{"compound": "2H-WS2", "space_group": "P63/mmc", "system": "N on S's site next to N on S's site, 2H polytype, at the measured lattice, charge 0, Cs symmetry, local vibrational mode: the 3rd highest of 8, shared by the defect's N and N", "method": "DFT (PBEsol)", "harmonic wavenumber [cm⁻¹]": 598}
{"compound": "clean (110) surface of molybdenum", "system": "band of the up-and-down vibration of H bonded to three Mo (mixed with the in-plane vibration of H bonded to three Mo; one mode per cell) at the reacting site after the step H2O → OH* + H* (H2O dissociates at a bond to H), 1.1 nm² cell", "method": "DFT (PBEsol)", "remark": "such values missed their lab check in r2SCAN+rVV10; the product may have lower forms", "harmonic wavenumber [cm⁻¹]": 1250}
{"compound": "alpha-cristobalite SiO₂ (101) surface carrying 4.9 × 10¹⁴ single silanols/cm²", "system": "band of the O-H stretch of OH bonded to Hf and Si (one mode per cell) at the reacting site after the step Hf-O-H* + Zr(NMe2)4 → Hf-O-Zr(NMe2)3* + HNMe2 (earlier: HfCl4 binds at O-H and loses Cl as HCl, then H2O replaces the grafted group's Cl with OH, releasing HCl (three times)), 1.6 nm² cell", "method": "r2SCAN+rVV10", "remark": "such values missed their lab check in r2SCAN+rVV10; the product may have lower forms", "harmonic wavenumber [cm⁻¹]": 3607, "anharmonic vibrational frequency in the Morse approximation [cm⁻¹]": 3409, "harmonic frequency with H replaced by D [cm⁻¹]": 2626}
{"compound": "clean (0001) surface of ruthenium", "system": "band of the skeletal bend at C bonded to Co, O and three Ru (one mode per cell) at the reacting site after the step CoCp(CO)2 → Co(C5H5)(CO)* + CO*, 1.0 nm² cell", "method": "DFT (PBEsol)", "remark": "such values missed their lab check in r2SCAN+rVV10; the product may have lower forms", "harmonic wavenumber [cm⁻¹]": 325}
{"compound": "clean (111) surface of iridium", "system": "band of the rock of CH3 bonded to Ir (2 modes per cell) at the reacting site after the step SiMe3* → SiMe2* + Me* (earlier: SiMe3(NMe2) dissociates at its bond to NMe2), 1.0 nm² cell", "method": "rev-vdW-DF2", "remark": "such values missed their lab check in r2SCAN+rVV10; the product may have lower forms", "intensity-weighted centroid of the harmonic frequencies [cm⁻¹]": 744}
{"compound": "ferroelectric orthorhombic HfO₂", "system": "pair made of N incorporated on the O sublattice and Mg incorporated on the Hf sublattice, charge +2, at a 3-fold site of O, C1 symmetry, local vibrational mode: the 2nd highest of 2, an asymmetric O-N-O stretch", "method": "PBEsol at r2SCAN's lattice", "remark": "its lab check passed, but had no case like this", "harmonic wavenumber [cm⁻¹]": 932}
{"compound": "GaN", "system": "pair made of the Be interstitial and Fe incorporated on the Ga sublattice, charge +2, Cs symmetry, local vibrational mode: the highest of 5", "method": "RPBE at r2SCAN's lattice", "harmonic wavenumber [cm⁻¹]": 841}
{"compound": "molybdenite (MoS₂)", "space_group": "P6₃/mmc", "system": "pair made of a vacant S site and C incorporated on the S sublattice, 2H polytype, at the measured lattice, charge 0, C3v symmetry, local vibrational mode: the 2nd highest of 2", "method": "RPBE", "harmonic wavenumber [cm⁻¹]": 538}
{"compound": "hexagonal La₂O₃", "space_group": "P3̄m1", "system": "pair made of a vacant La site and Al incorporated on the La sublattice, charge -3, C1 but nearly Cs symmetry, local vibrational mode: the 3rd highest of 4", "method": "HSE06 at r2SCAN's lattice", "remark": "its lab check passed, but had no case like this", "harmonic wavenumber [cm⁻¹]": 632}
{"compound": "4H-SiC", "space_group": "P6₃mc", "system": "pair made of Ga incorporated on the Si sublattice and a C-on-Si antisite defect, 4H polytype, charge 0, Cs symmetry, local vibrational mode: the 3rd highest of 3, mostly of atoms other than the defect's C, in a phonon gap", "method": "PBEsol at r2SCAN's lattice", "remark": "its lab check passed, but had no case like this", "harmonic wavenumber [cm⁻¹]": 692}
{"compound": "amorphous InGaZnO4 with 6.9 OH per nm²", "system": "band of the bend of OH bonded to Ga and In (the lower in wavenumber of 2 such; one mode per cell) at the reacting site before the step O-H* + O-MoO2Cl* → (O)2MoO2* + HCl (earlier: MoO2Cl2 binds at O-H and loses Cl as HCl), 1.2 nm² cell", "method": "DFT (PBEsol)", "remark": "such values missed their lab check in r2SCAN+rVV10; one small patch, and a learned potential made the glass", "harmonic wavenumber [cm⁻¹]": 720}
{"compound": "otherwise H-covered Si(110)", "system": "band of the Si-Cl stretch of Cl bonded to Si (mixed with the motion of the slab's own bonds; one mode per cell) at the reacting site after the step GaCl3(g) → GaCl2* + Cl* (at two bonded surface atoms (bare Si and bare Si)), 1.3 nm² cell", "method": "r2SCAN+rVV10", "remark": "the product may have lower forms", "harmonic wavenumber [cm⁻¹]": 511, "harmonic frequency with H replaced by D [cm⁻¹]": 511}
{"compound": "hydroxylated alpha-Al₂O₃ (0001) carrying 15.3 × 10¹⁴ bridging OH/cm²", "system": "band of the antisymmetric deformation of CH3 bonded to Si (4 modes per cell) at the reacting site after the step O-H* + O-SiMe2(NMe2)* → (O)2SiMe2* + HNMe2 (earlier: SiMe2(NMe2)2 binds at O-H and loses NMe2 as HNMe2), 1.4 nm² cell", "method": "r2SCAN+rVV10", "remark": "such values missed their lab check in r2SCAN+rVV10; the product may have lower forms", "intensity-weighted centroid of the harmonic frequencies [cm⁻¹]": 1439, "harmonic frequency with H replaced by D [cm⁻¹]": 1039}
{"compound": "β-Si3N4(0001) with 6.0 NH2 and 6.0 NH per nm²", "system": "band of the rock of CH3 bonded to Si (the higher in wavenumber of 2 such; 2 modes per cell) at the reacting site after the step N-H* + SiMe3(NMe2) → N-SiMe2(NMe2)* + CH4, 1.5 nm² cell", "method": "rev-vdW-DF2", "remark": "such values missed their lab check in r2SCAN+rVV10; the product may have lower forms", "intensity-weighted centroid of the harmonic frequencies [cm⁻¹]": 830}
{"compound": "ZnTe", "system": "pair made of N incorporated on the Te sublattice and Al incorporated on the Zn sublattice, charge 0, C3v symmetry, local vibrational mode: the 3rd highest of 4 found about its light atoms", "method": "PBEsol at r2SCAN's lattice", "remark": "further local modes may be missing", "vibrational wavenumber in the harmonic approximation using a cell with 64 sites and a single k point [cm⁻¹]": 288}
{"compound": "bixbyite Y₂O₃", "system": "pair made of the O self-interstitial and the O self-interstitial, charge 0, C1 symmetry, local vibrational mode: the highest of 2, mainly a stretch of O-O", "method": "DFT (r2SCAN)", "remark": "its lab check passed, but had no case like this", "harmonic wavenumber [cm⁻¹]": 943, "ω_harm (¹⁸O substituted for ¹⁶O at both defect O atoms) [cm⁻¹]": 922, "harmonic LVM frequency (¹⁸O instead of ¹⁶O on one atom 1.47 Å away from the defect oxygen) [cm⁻¹]": 911}